DFT results

PBEsol ΔSCF on r2SCAN+rVV10 geometries run on pristine Mo(110), surface Mo atom (bonded to 10 Mo, and to 2 C and Mo of the adsorbate; 0.2 Å above the adsorbate-free surface's top heavy atom; one of 2 alike) beside intact adsorbed Mo(C6H6)2, at a coverage of 0.89/nm² (remark: its lab check passed, but had no case like this; partly dissociated, with a bond stretched by over 18%; at best metastable, as a reacted form is lower) finished: Mo 3d5/2 core-level binding energy (CLBE, Fermi-level reference, aligned to one measured peak) = 227.84 eV, E_B(Mo 3d5/2) − E_B(substrate Mo 3d5/2) = -0.05 eV